At the HSE level, Ge_Si in CaNi3Si2 (#191) (1 out of 12) shows a D(E) averaged from about 0.4 eV below to about 0.4 eV above E_F of 0.419 states/eV per atom. At the GAM level, Fe2Pd3Pt3 (Fmmm) (remark: not the ground state) shows a D(E) averaged from about 0.4 eV below to about 0.4 eV above E_F of 0.994 states/eV per atom, a spin polarization near E_F of -51.38 %, a largest local magnetic moment (spin contribution) of 3.448 Bohr magnetons, a magnetocrystalline anisotropy energy (positive for an easy axis) of 0.016 meV/atom, a K_u of 0.173 MJ/m³ and a μ_orb of the most magnetic element of 0.094 Bohr magnetons. According to rVV10, IrMo3Ta4 (#47) (remark: doubtful: the average over energy may be far from the value at the Fermi level itself, and can even change the other way) has a D(E) averaged from about 0.4 eV below to about 0.4 eV above E_F of 0.558 states/eV per atom. At the SOGGA level, Zr substituting for Y in YScIr (P31m) (1 in 9) shows a D(E) averaged from about 0.4 eV below to about 0.4 eV above E_F of 1.005 states/eV per atom. According to DFT-LDA, Au2BiNi6SbSn4 (#1) has a D(E) averaged from about 0.4 eV below to about 0.4 eV above E_F of 0.522 states/eV per atom. At the HSEsol level, Ca2GaP3Pt7 (#119) shows a D(E) averaged from about 0.4 eV below to about 0.4 eV above E_F of 0.257 states/eV per atom. At the GGA-PBEsol level, a neutral Se-on-S antisite in Cd2SSe (Pmmn) (32-atom cell) shows a D(E) averaged from about 0.4 eV below to about 0.4 eV above E_F of 0.280 states/eV per atom. At the BEEF-vdW level, Rh_Ni in Al10MoNi (#148) (1 out of 4) shows a D(E) averaged from about 0.4 eV below to about 0.4 eV above E_F of 0.485 states/eV per atom. According to DFT-LDA, AuCu2Ni6Sn3 (#139) has a D(E) averaged from about 0.4 eV below to about 0.4 eV above E_F of 0.559 states/eV per atom. At the N12 level, Ge3Ir7NiSn (#8) shows a D(E) averaged from about 0.4 eV below to about 0.4 eV above E_F of 0.645 states/eV per atom. At the AM05 level, Ni2In2Bi (P3m1) shows a D(E) averaged from about 0.4 eV below to about 0.4 eV above E_F of 0.511 states/eV per atom. According to GGA-PBEsol, v_Ir^{×} in IrNb8 (#69) (36-atom supercell) has a D(E) averaged from about 0.4 eV below to about 0.4 eV above E_F of 0.980 states/eV per atom.